DFT results

At the MACE-MPA-0 (machine-learned potential) level, Ni₂PdGe (P4/mmm, No. 123) shows a Hill-averaged shear modulus G_H of 77.34 GPa, a polycrystalline Young's modulus (Hill) of 203.4 GPa, a single-crystal elastic constant C11 of 256.0 GPa, a single-crystal elastic constant C12 of 145.9 GPa, a single-crystal elastic constant C13 of 143.6 GPa and a single-crystal elastic constant C33 of 271.0 GPa. According to MACE-MPA-0 (machine-learned potential), SrLaFe (Cmcm) has a Hill-averaged shear modulus G_H of 7.52 GPa, a polycrystalline Young's modulus (Hill) of 20.18 GPa, a Poisson's ratio (Voigt–Reuss–Hill average) of 0.343, a v_L (polycrystal) of 2.617 km s⁻¹, a polycrystalline shear wave velocity of 1.280 km s⁻¹ and a Debye temperature (elastic) of 132.0 K. According to Stillinger-Weber (force field), ordered Hg₀.₅Zn₀.₅Se₀.₇₅Te₀.₂₅ (Pm, No. 6) has a Hill-averaged shear modulus G_H of 23.55 GPa, a polycrystalline Young's modulus (Hill) of 62.34 GPa, a Poisson's ratio (Voigt–Reuss–Hill average) of 0.324, a v_L (polycrystal) of 3.606 km s⁻¹, a polycrystalline shear wave velocity of 1.840 km s⁻¹ and a Debye temperature (elastic) of 205.2 K. At the SevenNet-l3i5 (machine-learned potential) level, CaSc₂Te₃ (P3̄m1, No. 164) shows a Hill-averaged shear modulus G_H of 23.52 GPa, a polycrystalline Young's modulus (Hill) of 61.26 GPa, a single-crystal elastic constant C11 of 79.92 GPa, a single-crystal elastic constant C12 of 32.17 GPa, a single-crystal elastic constant C13 of 40.77 GPa and a single-crystal elastic constant C33 of 78.88 GPa. According to SevenNet-0 (machine-learned potential), Rb₄SeSO₆ (P3m1, No. 156) has a Hill-averaged shear modulus G_H of 4.80 GPa, a polycrystalline Young's modulus (Hill) of 13.26 GPa, a single-crystal elastic constant C11 of 39.22 GPa, a single-crystal elastic constant C12 of 16.28 GPa, a single-crystal elastic constant C13 of 11.67 GPa and a single-crystal elastic constant C33 of 21.25 GPa. At the PET-OMAD-S (machine-learned potential) level, titanium orthosilicate (Cmmm, No. 65) shows a Hill-averaged shear modulus G_H of 145.9 GPa, a polycrystalline Young's modulus (Hill) of 365.7 GPa, a Poisson's ratio (Voigt–Reuss–Hill average) of 0.253, a v_L (polycrystal) of 10.18 km s⁻¹, a polycrystalline shear wave velocity of 5.851 km s⁻¹ and a Debye temperature (elastic) of 927.1 K. At the PET-MAD-S 1.6 (machine-learned potential) level, AgPdAu6 (I4/mmm) shows a Hill-averaged shear modulus G_H of 24.48 GPa, a polycrystalline Young's modulus (Hill) of 68.62 GPa, a single-crystal elastic constant C11 of 137.3 GPa, a single-crystal elastic constant C12 of 105.2 GPa, a single-crystal elastic constant C13 of 105.8 GPa and a single-crystal elastic constant C33 of 138.7 GPa. At the DFT-PBEsol level, Sr₄MnCuO₆ (C2/m, No. 12) shows a Hill-averaged shear modulus G_H of 48.57 GPa, a polycrystalline Young's modulus (Hill) of 124.5 GPa, a highest Γ-point phonon frequency of the simulation cell of 573.3 cm-1, a highest spin magnetic moment among all atomic sites of 2.797 Bohr magnetons, a ΔH_mix relative to Sr₂CuO₃ (Immm) and Sr₂MnO₃ (Immm) of -5.014 meV atom⁻¹ and a Poisson's ratio (Voigt–Reuss–Hill average) of 0.282. According to PET-OMat-S (machine-learned potential), V₇Re (I4/mmm, No. 139) has a Hill-averaged shear modulus G_H of 30.22 GPa, a polycrystalline Young's modulus (Hill) of 86.15 GPa, a single-crystal elastic constant C11 of 232.0 GPa, a single-crystal elastic constant C12 of 199.9 GPa, a single-crystal elastic constant C13 of 147.5 GPa and a single-crystal elastic constant C33 of 282.5 GPa. According to Stillinger-Weber (force field), CdZn₂SeTe₂ (P3m1, No. 156) has a Hill-averaged shear modulus G_H of 23.55 GPa, a polycrystalline Young's modulus (Hill) of 61.88 GPa, a single-crystal elastic constant C11 of 83.78 GPa, a single-crystal elastic constant C12 of 38.97 GPa, a single-crystal elastic constant C13 of 38.55 GPa and a single-crystal elastic constant C33 of 100.4 GPa. According to MACE-MPA-0 (machine-learned potential), ordered Si₀.₁Ge₀.₉ (Cm, No. 8) has a Hill-averaged shear modulus G_H of 43.47 GPa, a polycrystalline Young's modulus (Hill) of 109.3 GPa, a Poisson's ratio (Voigt–Reuss–Hill average) of 0.258, a hardness (Vickers, empirical estimate) of 6.563 GPa, a v_L (polycrystal) of 5.203 km s⁻¹ and a polycrystalline shear wave velocity of 2.972 km s⁻¹. According to PET-OMat-S (machine-learned potential), Mg₆AgZn (I4/mmm, No. 139) has a Hill-averaged shear modulus G_H of 19.04 GPa, a polycrystalline Young's modulus (Hill) of 49.37 GPa, a single-crystal elastic constant C11 of 77.16 GPa, a single-crystal elastic constant C12 of 13.46 GPa, a single-crystal elastic constant C13 of 35.88 GPa and a single-crystal elastic constant C33 of 43.32 GPa. According to SevenNet-0 (machine-learned potential), RbCsPtF₆ (P312, No. 149) has a Hill-averaged shear modulus G_H of 5.34 GPa, a polycrystalline Young's modulus (Hill) of 14.40 GPa, a single-crystal elastic constant C11 of 30.41 GPa, a single-crystal elastic constant C12 of 20.10 GPa, a single-crystal elastic constant C13 of 9.70 GPa and a single-crystal elastic constant C33 of 16.12 GPa. At the DFT-PBEsol level, ordered HgS₀.₈Te₀.₂ (I4̄, No. 82) shows a Hill-averaged shear modulus G_H of 15.04 GPa, a polycrystalline Young's modulus (Hill) of 41.35 GPa, a single-crystal elastic constant C11 of 71.10 GPa, a single-crystal elastic constant C12 of 43.87 GPa, a single-crystal elastic constant C13 of 49.69 GPa and a single-crystal elastic constant C33 of 66.87 GPa. At the MACE-MPA-0 (machine-learned potential) level, InB₃P₄ (Cm, No. 8) shows a Hill-averaged shear modulus G_H of 52.64 GPa, a polycrystalline Young's modulus (Hill) of 137.6 GPa, a Poisson's ratio (Voigt–Reuss–Hill average) of 0.307, a hardness (Vickers, empirical estimate) of 7.948 GPa, a v_L (polycrystal) of 6.966 km s⁻¹ and a polycrystalline shear wave velocity of 3.678 km s⁻¹. At the r2SCAN+D3(BJ) level, Sn₃STe₂Se₃ (P1, No. 1) (remark: doubtful: it relaxed to a cell whose proportions differ from the given one's by over 8%) shows a Hill-averaged shear modulus G_H of 17.23 GPa, a polycrystalline Young's modulus (Hill) of 43.31 GPa, a highest Γ-point phonon frequency of the simulation cell of 279.2 cm-1 and a Poisson's ratio (Voigt–Reuss–Hill average) of 0.257.